Simulation summary

[r²SCAN+rVV10//rev-vdW-DF2] CH3OH* → CH2OH* + H* on Rh(111) precovered with 11.9 F/nm², simulation cell of 1.01 nm² in the surface plane (remark: the same calculation in rev-vdW-DF2 missed its lab check on clean surfaces' barriers; the barrier may be too high, as the path starts above the reactants' lowest state; only an estimate, as no saddle converged; the slab's lower magnetic state isn't used): activation energy from the adsorbed reactant = 1.42 eV
[ωB97M-V/SMD//B3LYP-D4] the aqueous cleavage of the Ta-O bond of TaO(OH)2-OTaO(OH)2 (a cluster model of Ta2O5) by HF2⁻, 1 further explicit water, etchant at 1 mol/L, a path on which the metal first binds the new group (remark: this method missed its lab check; the change with temperature is unreliable; the metal has fewer neighbors than in many solids, so may react far more easily than its film; the metal may hold too few waters; with so few waters the barrier may be far off; ωB97M-V's barriers on metals are below measured ones; forms with a further bridge, which can be much lower, were left out): Gibbs free energy barrier at 80 °C (largest rise from the reactants or any preceding minimum) = 61.2 kJ mol⁻¹, log10 of the Eyring rate constant per bond (s⁻¹) at 80 °C and 1 M etchant = 3.8
[LDA on r²SCAN+rVV10 geometries] (0001)-cut slab of B4 (wurtzite, P63mc) GaN with 6 cationic layers and vacuum on both sides, 2×2 slab, Cl⁻ on the positive side and H⁺ on the negative side, each at a coverage of 4 per 35 Å² (remark: not checked against measurements; the relaxation didn't fully converge; unsure, as the film's gap is nearly or fully closed in r2SCAN+rVV10; includes the effect of the field from its faces' net charge): slab energy in excess of the bulk crystal and free HCl at 0 K, divided by the total area of both surfaces = -0.071 J/m², ΔE vs. bulk WZ (P63mc) + free HCl at 0 K = -13.1 meV per cation, HCl uptake energy of the bare film, normalised to the number of charge pairs placed on its faces (negative if favourable) = -3.612 eV
[transition-state theory on RPBE//r²SCAN+rVV10] chlorine-covered germanium (001) 2×1 surface, reaction PH3(g) + Cl* → PH2* + HCl(g) (exchange with a surface group; the two bonds swap partners) at a surface Sn atom next to Ge, 2.56 nm² slab cell (remark: not checked against measurements): log10 of the rate in s⁻¹ per unoccupied site for gas-phase reactant at 1 Torr crossing the barrier at 300 °C = -9.8, log10 of the rate in s⁻¹ per unoccupied site for gas-phase reactant at 1 Torr crossing the barrier at 400 °C = -8.0, log10 of the rate in s⁻¹ per unoccupied site for gas-phase reactant at 1 Torr crossing the barrier at 500 °C = -6.6
[r2SCAN] Mg-Hf co-doped wurtzite AlN with 8.33% Mg and 8.33% Hf on the cation sites, (0001) film biaxially strained by -2%, one Al40Mg4Hf4N48 SQS, P reversal in 48 f.u., lowest path found, path unconstrained (remark: not checked against measurements): ΔE_sw (switching barrier) = 89.8 meV per formula unit
[r²SCAN+rVV10//rev-vdW-DF2] iodine transfer from CH3I* to the Sc/Si-terminated ScSi(010) surface (c < a < b axis convention) to give CH3* and I* (remark: the same calculation in rev-vdW-DF2 missed its lab check): activation energy from the adsorbed reactant = 0.03 eV, transition-state level on the energy profile, with the gas-phase reactant as zero = -0.91 eV
[DD-r²SCAN] wurtzite AlN (P63mc), Be on Al's site next to Li on Al's site, in its lowest form at each charge (remark: the pair may not be bound; not checked against measurements): (1-/2-) CTL above the VBM = 2.13 eV, rate of change with pressure of E_T − E_V for the (-1/-2) level = 2 meV/GPa, linear pressure coefficient of E_CBM − ε(-1/-2) = 42 meV/GPa
[r2SCAN] α-Al2O3 (R-3c), Pt on Al's site, net spin 2 μB at charge -1 and 1 μB at charge -2 (remark: one charge is never the lowest (negative U); from an extrapolated curve; such barriers missed their lab check, and real ones can be far lower): classical hole capture barrier at charge -2 from the configuration coordinate diagram = 1.39 eV
[PBEsol on HSE06 geometries] zinc-blende InP (No. 216), Mg-on-In substitution next to P on the In site (Mg_In–P_In), charge 0, spin 1/2, about C1 symmetry, nucleus: P with 1 P at 2.27 Å and 3 In at 2.61 to 2.68 Å, 4.0 Å from the atom with the most spin (remark: the isotropic part lacks core polarization; in a test radical the isotropic part was over 25% off the all-electron value): ³¹P isotropic hyperfine interaction a_iso = 110 MHz, ³¹P anisotropic hyperfine coupling constant b (A∥ = a + 2b) = 17.1 MHz
[ωB97X-D3(BJ)] TS of the Ga(CH2)(CH3)2 + HF abstraction channel in the gas-phase reaction of F atoms with Ga(CH3)3, reaction path with spin multiplicity 2: imaginary frequency ν‡ (absolute value) = 778 cm^-1, length of the additional Ga-F bond between the two reactants = 2.10 Å, Ga-F MBO (additional reactant–reactant bond) = 0.38, Σq_Hirshfeld (atoms of reactant 1) = 0.22 e, fragment spin population of reactant 1 = 0.95
[r²SCAN+rVV10] (-111) surface of monoclinic ZrO2, hydroxylated with 4.5 bridging OH per nm², reaction O-H* + HfCp(NMe2)3 → O-Hf(C5H5)(NMe2)2* + HNMe2 (first ligand exchange), periodic cell with a 1.33 nm² cross section (remark: not checked against measurements): reaction energy from separated reactants to separated products = -2.11 eV, net energy change from isolated reactants to isolated products at the most favorable site examined = -2.17 eV, ΔE_rxn from separated reactants to products still adsorbed on the surface = -2.45 eV, desorption energy of the gas-phase product = 0.33 eV
[RPBE on r²SCAN+rVV10 geometries] shorted capacitor of polar (Pca21) Hf0.5Zr0.5O2 (001) on Ti-ended TiN(111) and under Ta-ended TaN(111), 8 cation planes thick, ordered alloy, rock-salt TiN and rock-salt TaN strained to fit the film, abrupt single-domain model, polarization counted from cubic fluorite (remark: not checked against measurements; an electrode reconstructed): up-minus-down polarization difference in n-type SBH, averaged over both electrodes = 0.67 eV, energy difference between polarization states (up minus down) = -0.46 J/m²
[RPBE//rev-vdW-DF2] the reaction SiCl4* → SiCl3* + Cl* on Si-terminated MnP-type RhSi(011) (axes b < a < c) precovered with 12.6 Si per nm², 1.58 nm² cell (remark: the search may have missed a lower arrangement of the layer; the saddle is mainly another motion than the bond's breaking; the reactant is unbound in this method, so this means little): activation energy from the adsorbed reactant = 0.86 eV
[r²SCAN ΔSCF on HSE06 geometries] Si4O5N2/Si(001), N atom (bonded to 3 Si at 1.74 to 1.85 Å; 3.0 Å from the defect's centre; 2.0 Å into the amorphous Si4O5N2 from the interface) at an N vacancy (charge +1; 1.6 Å into the amorphous Si4O5N2 from the interface) in a stack (remark: atoms' shifts narrowly missed their lab check; one small model of the interface): ΔBE(N 1s) vs. the interior mean of defect-free amorphous Si4O5N2 = 0.18 eV
[HSE06 on r²SCAN geometries] amorphous In-Ga-Zn oxide (In:Ga:Zn = 3:1:2), O atom (bonded to 1 In, 1 Ga and 2 Zn; 3.51 Å from the defect) at interstitial H (charge -1; as a hydroxyl; nearest metals Ga at 2.4 Å, Ga at 2.5 Å, In at 2.6 Å, In at 2.7 Å and Zn at 3.2 Å) (remark: such values missed their lab check; a learned potential made the glass; it may ionize in a larger cell; metals trap two of the electrons, and in HSE06 such forms are almost never as stable as charge +1): C_Q (e²qQ/h) of ¹⁷O = 1.77 MHz
[HISS] near-interfacial interstitial C in a stack of nitrided SiO2 on the polar faces of 4H-SiC, 0.6 Å into the amorphous SiO2 from interface 2, the C face, (000-1), of 4H-SiC against nitrided SiO2, bonded to 1 C + 3 Si at charge +2, bonded to 1 C + 2 Si at charge -4, Fermi level at the VBM of 4H-SiC, against graphite (remark: one site in one model; its depth differs with its charge; not checked against measurements): formation energy (q = +2) = 1.24 eV, formation energy (q = +1) = 1.81 eV
[HSE06 on r²SCAN geometries] amorphous InGaZnO4 cooled from the melt at 3 K/ps, Ga atom (bonded to 4 O; 3.78 Å from the defect) at interstitial H (charge -1; as H on metal; nearest metals Zn at 1.6 Å, Ga at 1.7 Å, Zn at 3.0 Å, Ga at 3.2 Å and In at 3.3 Å) (remark: such values missed their lab check; a learned potential made the glass; usually not the lowest form at this charge): quadrupole interaction constant C_Q of the ⁷¹Ga nucleus = -13.4 MHz
[HSE06] bixbyite In2O3 (Ia-3), Mg on In's site next to Mg on In's site, charge -1, spin 1/2, on the In site with 6 O at a mean 2.18 Å and the In site with 6 O at a mean 2.19 Å, about C1 symmetry, nucleus: In with 6 O at 2.12 to 2.27 Å, 2.27 Å from the atom with the most spin (remark: this charge is never the stable one; the isotropic part lacks core polarization): ¹¹⁵In HFC tensor principal value closest to zero = -63.0 MHz, ¹¹⁵In A-tensor principal component (middle in magnitude) = -64.2 MHz, largest-magnitude principal component of the indium-115 hyperfine interaction = -72.1 MHz
[B2GP-PLYP-D3(BJ)//ωB97X-D3(BJ)] gas-phase ion-pair formation e⁻ + Cr(CO)5(SMe2) → Cr(CO)5⁻ + Me2S⁺ + e⁻ (remark: not checked against measurements; spin-contaminated): thermochemical reaction threshold ΔE(0 K) = 8.49 eV
[HSE06 on r²SCAN geometries] amorphous In-Ga-Zn oxide (In:Ga:Zn = 1:3:6), O atom (bonded to 2 Ga and 1 Zn; 2.57 Å from the defect) at an O vacancy with one H 2.5 Å away (charge -1; as H on metal; the missing O was bonded to 1 Ga and 2 Zn; the metals nearest to the vacant site are Zn at 1.3 Å, Ga at 1.7 Å, Ga at 2.8 Å, Zn at 2.9 Å and Zn at 3.4 Å) (remark: such values missed their lab check; a learned potential made the glass; metals trap two of the electrons, and in HSE06 such forms are almost never as stable as charge +1): C_Q (e²qQ/h) of ¹⁷O = 5.42 MHz
[r2SCAN] amorphous In-Ga mixed oxide with a molar In-to-Ga ratio of 2:1, In atom (bonded to 6 O; 3.91 Å from the defect) at interstitial H (charge +1; as a hydroxyl; nearest metals In at 2.5 Å, In at 2.6 Å, Ga at 2.6 Å, In at 3.0 Å and In at 3.3 Å) (remark: such values missed their lab check, which had only other elements; a learned potential made the glass): ¹¹⁵In nuclear quadrupole coupling constant (C_Q) = 388 MHz, quadrupole asymmetry parameter η = 0.71
[HSE06] near-interface Ga dangling bond (three As neighbours) with an extra F, HfO2 on GaAs(110), d = 0.9 Å from interface 2 into GaAs, lower GaAs(110)/HfO2 interface (remark: one site in one model; the site was built around H, so may be tight; a lower structure may be missing; the passivant also bonds to other atoms; not checked against measurements): binding energy with respect to atomic F (positive = exothermic binding), q = 0 → 0 = 5.35 eV, E_bind(F) (relative to the isolated atom, ε_F at the VBM of GaAs, positive if exothermic) = 4.23 eV, binding energy relative to an isolated F atom with the Fermi level at midgap of GaAs (positive = bound) = 4.86 eV, BE w.r.t. free F atom (positive = bound, E_F at GaAs CB edge) = 5.24 eV
[PBEsol ΔSCF on r²SCAN+rVV10 geometries] Cu(111) (clean surface), N atom (bonded to 2 C and Hf; N-C 1.45 Å, N-Hf 2.04 Å) of intact adsorbed Hf(NEtMe)4, surface concentration Γ = 0.67 nm⁻² (remark: not checked against measurements): core-level N 1s binding-energy shift (relative to N bonded to 2 C and Hf in gaseous Hf(NEtMe)4, after adding the adsorbate-free surface's work function) = 0.02 eV
[r2SCAN] cubic Y2O3 (Ia-3), Ge on Y's site next to interstitial O, charge +1, C1 symmetry, atom: the defect's O, with 1 O, 1 Ge and 2 Y as neighbours: ω_E (stiffest axis, all other atoms clamped) = 660 cm^-1, second-highest vibrational wavenumber from the single-atom partial Hessian (all other atoms frozen) = 474 cm^-1, lowest principal Einstein frequency of the atom with the rest of the lattice held fixed = 238 cm^-1